First-principles data

compound	space group	method	remark	result
triclinic ordered BaGaTa0.5Nb0.5O5	P-1	r2SCAN	-	hole effective mass (harmonic mean over directions) 2.470 m₀; maximum phonon frequency at Γ (simulation cell) 878.7 1/cm
trigonal InAl5AsSb5	P3m1	PBEsol	-	hole effective mass (harmonic mean over directions) 0.148 m₀; VRH shear modulus G 28.65 GPa; Young's modulus (Voigt–Reuss–Hill average) 73.07 GPa; C11 97.85 GPa; C12 35.36 GPa
tetragonal calcium magnesium chromium oxide Ca2MgCrO6	I4/m	PBEsol	doubtful	hole effective mass (harmonic mean over directions) 2.317 m₀
monoclinic gold lead chloride AuPbCl3	Pm	TASK	doubtful	hole effective mass (harmonic mean over directions) 2.381 m₀
rhombohedral CsSbS2	R3m	PBEsol	-	hole effective mass (harmonic mean over directions) 1.383 m₀; VRH shear modulus G 22.03 GPa; Young's modulus (Voigt–Reuss–Hill average) 56.19 GPa; C11 67.60 GPa; C12 25.78 GPa
La5YO9	P31m	r2SCAN	-	hole effective mass (harmonic mean over directions) 2.482 m₀
YAsV2O8	I-4m2	r2SCAN+D3(BJ)-ATM	-	hole effective mass (harmonic mean over directions) 1.527 m₀
trigonal yttrium scandium aluminum nitride YSc2Al3N6	P-3m1	r2SCAN	-	hole effective mass (harmonic mean over directions) 0.450 m₀
tetragonal vanadium platinum oxide VPtO4	I41md	TASK	not the ground state; doubtful	hole effective mass (harmonic mean over directions) 1.167 m₀
Zr2S4Br3Cl	P1	r2SCAN+D3(BJ)	-	hole effective mass (harmonic mean over directions) 1.866 m₀
monoclinic Mg2Cd2Hg2Te3S3	C2	PBEsol	-	hole effective mass (harmonic mean over directions) 0.354 m₀; VRH shear modulus G 14.85 GPa; Young's modulus (Voigt–Reuss–Hill average) 40.30 GPa; maximum phonon frequency at Γ (simulation cell) 338.0 1/cm; mixing energy relative to MgCdHgS3 and MgCdHgTe3 in the Imm2 structure 20.32 meV per atom; Poisson's ratio ν_H in the Hill approximation 0.357
tetragonal ordered CuIn0.5Ga0.5S2	I-42m	HSE06	-	hole effective mass (harmonic mean over directions) 0.434 m₀